Calculated properties

At the PBE+D3 level, a (10-10)-oriented film of Bi2LaLi3 (approx. thickness 12 Å, In instead of the outermost Li) shows a vacuum work function of 4.48 eV.